DFT results

Q: What does PBEsol+D3(BJ) give for the BC8 germanium (110) surface (H-passivated thin film, t = 9.7 Å) (remark: doubtful: it includes the strain energy of another functional's geometry)?
A: The surface energy relative to the bulk and H2 molecules is 0.671 J/m².

Task: estimate the SCAN result for the 4H-carborundum (10-10) surface (H-passivated thin film, t = 10.7 Å) (remark: doubtful: it includes the strain energy of another functional's geometry).
Answer: surface energy relative to the bulk and H2 molecules -0.029 J/m²

Q: What does PBE give for the orthorhombic SnGe2 (010) surface (No. 44) (H-passivated thin film, t = 19.3 Å)?
A: The surface energy relative to the bulk and H2 molecules is 0.443 J/m².

Q: What does PBEsol give for the rhombohedral ordered Sn0.5Ge0.25Si0.25 (11-20) surface (No. 160) (H-passivated thin film, t = 8.6 Å)?
A: The surface energy relative to the bulk and H2 molecules is 0.367 J/m².

Task: estimate the PET-OMAD-S (machine-learned potential) result for the trigonal ordered Sn0.25Si0.25Ge0.5 (11-20) surface (No. 156) (H-passivated thin film, t = 4.1 Å).
Answer: surface energy relative to the bulk and H2 molecules 0.258 J/m²

Task: estimate the PBE result for the trigonal ordered Sn0.25Si0.75 (11-20) surface (No. 156) (H-passivated thin film, t = 8.1 Å) (remark: doubtful: the reference from which the result counts may be unsound).
Answer: surface energy relative to the bulk and H2 molecules 0.094 J/m²

Q: What does SevenNet-l3i5 (machine-learned potential) give for the (11-20) surface of SnSi2Ge3 (P3m1) (4.1 Å film, hydrogen-capped)?
A: The surface energy relative to the bulk and H2 molecules is 0.351 J/m².

Q: What does LDA give for the elemental silicon-XII (10-11) surface (H-passivated thin film, t = 5.8 Å) (remark: doubtful: it includes the strain energy of another functional's geometry)?
A: The surface energy relative to the bulk and H2 molecules is -0.052 J/m².